Calculated properties

According to HSE06, the (11-20) surface of HfInSe2 in R3m (5.4 Å film) has a computed band gap of 0.00 eV.
According to LDA, rhombohedral Sn2SSe3 in R-3m, #166 has a computed band gap of 0.40 eV.
According to HSE06, Cd3Zn2S3Se2 in Imm2 has a computed band gap of 1.93 eV.
According to LDA, the (100) surface of Ag2TeI4 in I4/m (8.0 Å film) has a computed band gap of 1.19 eV.
According to HSE06, the (001) surface plane of monoclinic SnGeO4 in C2/m, #12 (slab thickness = 7.4 Å) has a computed band gap of 4.26 eV.
According to PBEsol, the (110) surface of HfZrRuCo in F-43m (6.7 Å film) has a computed band gap of 0.00 eV.
At the GW (G₀W₀@PBEsol) level, trigonal Cs2CoSeSF in P3m1, #156 shows a computed band gap of 1.28 eV.
At the PBEsol level, the (100) surface plane of orthorhombic RhCu5 in Cmmm, #65 (slab thickness = 5.5 Å) shows a computed band gap of 0.00 eV.